Calculated properties

rhombohedral In3Ga4As3Sb4 (R3m, #160) by MACE-MPA-0+D3(BJ) (machine-learned potential) -> elastic modulus C44 18.84 GPa
tetragonal Rb2FBr (P4/mbm, #127), +1% uniaxial strain along [100] by DFT (PBE) -> theoretical direct band gap 3.546 eV